Compound & Symmetry & System & Functional & Remark & Softest optical mode frequency at q = 0 (negative if unstable) [cm⁻¹] \\
\hline
W$_{2}$SiGeO$_{8}$ & Pm & - & SevenNet-l3i5+D3(BJ) (machine-learned potential) & doubtful: it relaxed to a cell whose proportions differ from the given one's by over 8% & 93.48 \\
Sb$_{2}$AlP$_{2}$As & P3m1 & - & MACE-MPA-0+D3(BJ) (machine-learned potential) & doubtful: it relaxed to a cell whose proportions differ from the given one's by over 8% & -26.96 \\
ordered PbTe$_{0.25}$Se$_{0.75}$ & Pm$\bar{3}$m & -2.4% uniaxial strain along [111] & GGA-PBE & - & -30.03 \\
ordered InSe$_{0.5}$S$_{0.5}$ & - & sheet, +1% uniaxial strain in its plane, at right angles to a shortest lattice vector & MACE-MPA-0 (machine-learned potential) & - & 42.32 \\
Pb$_{2}$SnTiO$_{6}$ & Fm$\bar{3}$m & - & GGA-PBEsol & - & -139.2 \\
BeZnSeTe & R3m & - & GGA-PBEsol & - & 61.06 \\
TiCo$_{2}$Al & P4/mmm & - & GGA-PBE & - & 182.9 \\
Fe$_{3}$CoNi$_{3}$ & Cm & - & PET-OMat-S (machine-learned potential) & - & 140.5 \\